At the r2SCAN+rVV10 level, the reaction O-H* + MoO2Cl2 → O-MoO2Cl* + HCl at a full inhibitor layer of (diethylamino)trimethylsilane (bound by SiMe3(NEt2) + H* → SiC3H9* + C4H11N; 2.7 per nm²) on amorphous Al2O3 with 7.2 OH per nm² (1.11 nm² cell) (remark: one patch of a glass that a learned potential made; the slab has a lower form) shows a Bader partial charge on the reacting O atom in the transition-state structure of -1.33 e, a Bader partial charge on the reacting H atom in the transition-state structure of 0.48 e, a Bader partial charge on the reacting Mo atom in the transition-state structure of 2.56 e and a Bader partial charge on the reacting Cl atom in the transition-state structure of -0.53 e.
According to r2SCAN+rVV10, the reaction O-[C3H9Si]* + MoCl5 → O-MoCl4* + [C3H9Si]Cl at a full inhibitor layer of (dimethylamino)trimethylsilane (bound by SiMe3(NMe2) + H* → SiC3H9* + C2H7N; 2.5 per nm²), less one molecule per cell, on amorphous HfO2 with 6.7 OH per nm² (1.19 nm² cell) (remark: one patch of a glass that a learned potential made; other bonds change too) has a Bader partial charge on the reacting O atom in the transition-state structure of -1.06 e, a Bader partial charge on the reacting Si atom in the transition-state structure of 2.90 e, a Bader partial charge on the reacting Mo atom in the transition-state structure of 2.22 e and a Bader partial charge on the reacting Cl atom in the transition-state structure of -0.65 e.
At the r2SCAN+rVV10 level, the reaction Hf-O-H* + TiCl4 → Hf-O-TiCl3* + HCl (next cycle's ligand exchange; following O-H* + HfCl4 → O-HfCl3* + HCl and then O-HfCl3* + H2O → O-HfCl2(OH)* + HCl and then O-HfCl2(OH)* + H2O → O-HfCl(OH)2* + HCl and then O-HfCl(OH)2* + H2O → O-Hf(OH)3* + HCl; the grafted Hf is bonded to one O and one OH of the surface) on α-cristobalite SiO2(101) with 4.9 single silanols per nm² (1.63 nm² cell) (remark: other bonds change too) shows a q_Bader of the reacting O atom at the TS of -1.21 e, a q_Bader of the reacting H atom at the TS of 0.44 e, a q_Bader of the reacting Ti atom at the TS of 2.16 e and a q_Bader of the reacting Cl atom at the TS of -0.44 e.
According to r2SCAN+rVV10, the reaction Mo(CO)6 → Mo(CO)5* + CO on 4H-SiC(0001) slab with every top-layer silicon atom terminated by one OH group (cell footprint 0.98 nm²) (remark: on the hexagonally stacked one of this polytype's two terraces) has a Bader partial charge on the reacting O atom in the transition-state structure of -1.46 e, a Bader partial charge on the reacting Mo atom in the transition-state structure of 1.39 e and a Bader partial charge on the reacting C atom in the transition-state structure of 1.17 e.
At the r2SCAN+rVV10 level, the reaction Ru(tmm)(CO)3 → Ru(tmm)(CO)2* + CO (Ru(tmm)(CO)3 = tricarbonyl(trimethylenemethane)ruthenium) at a full inhibitor layer of pyridine (bound by pyridine + H* → C5H6N*; 1.4 per nm²), less one molecule per cell, on OH-terminated amorphous TiO₂ (4.1 OH nm⁻²) (cell footprint 1.46 nm²) (remark: an unconfirmed saddle; one patch of a glass that a learned potential made) shows a Bader partial charge on the reacting O atom in the transition-state structure of -1.17 e, a Bader partial charge on the reacting Ru atom in the transition-state structure of 0.88 e and a Bader partial charge on the reacting C atom in the transition-state structure of 1.15 e.
According to r2SCAN+rVV10, the reaction O-H* + Ru(tmm)(CO)3 → O-Ru(CO)3(tmm·H)* (Ru(tmm)(CO)3 = tricarbonyl(trimethylenemethane)ruthenium) at a full inhibitor layer of acetic acid (bound by AcOH + OH* → C2H3O2* + H2O; 3.9 per nm²), less one molecule per cell, on OH-terminated amorphous Ta₂O₅ (4.7 OH nm⁻²) (cell footprint 1.27 nm²) (remark: one patch of a glass that a learned potential made; the slab has a lower form) has a Bader partial charge on the reacting O atom in the transition-state structure of -1.22 e, a Bader partial charge on the reacting H atom in the transition-state structure of 0.35 e, a Bader partial charge on the reacting Ru atom in the transition-state structure of 0.94 e and a Bader partial charge on the reacting C atom in the transition-state structure of -0.29 e.